First-principles data

With DFT (r2SCAN), we obtain for AlTa2O6 (space group P4_2/mnm, No. 136) an elastic shear modulus of 131 GPa and an elastic modulus (E) of 336 GPa.
Calculations on SrCaSi (space group P-62m, No. 189) with DFT (r2SCAN) yield an elastic shear modulus of 27 GPa and an elastic modulus (E) of 66 GPa.
Calculations on TaNb4Se2S2 (space group C2/m, No. 12) with DFT (r2SCAN) yield an elastic shear modulus of 65 GPa and an elastic modulus (E) of 167 GPa.
With DFT (r2SCAN), we obtain for V4BeC2 (space group Cmcm, No. 63) an elastic shear modulus of 138 GPa and an elastic modulus (E) of 344 GPa.
With DFT (r2SCAN), we obtain for CaTa2N3 (space group P6_3/mcm, No. 193) an elastic shear modulus of 185 GPa and an elastic modulus (E) of 452 GPa.
With DFT (r2SCAN), we obtain for NiGa2Se4 (space group P-3m1, No. 164) an elastic shear modulus of 18 GPa and an elastic modulus (E) of 44 GPa.
With DFT (r2SCAN), we obtain for Ruddlesden-Popper Ba2SnO4 (space group I4/mmm) an elastic shear modulus of 56 GPa and an elastic modulus (E) of 143 GPa.
With DFT (r2SCAN), we obtain for lithium strontium germanate (Li2SrGeO4) (space group I-42m, No. 121) an elastic shear modulus of 51 GPa and an elastic modulus (E) of 129 GPa.
With r2SCAN+D4, we obtain for Sb2AsS2 (space group C2/m, No. 12) an elastic shear modulus of 21 GPa and an elastic modulus (E) of 52 GPa.
Calculations on beta-strontium disilicide (space group I4_1/amd, No. 141) with DFT (r2SCAN) yield an elastic shear modulus of 42 GPa and an elastic modulus (E) of 102 GPa.
Calculations on Ca4Al2Si2O11 (space group R-3c, No. 167) with r2SCAN+rVV10 yield an elastic shear modulus of 93 GPa and an elastic modulus (E) of 234 GPa.
With DFT (r2SCAN), we obtain for ZrSnO4 (space group Cmmm, No. 65) an elastic shear modulus of 98 GPa and an elastic modulus (E) of 254 GPa.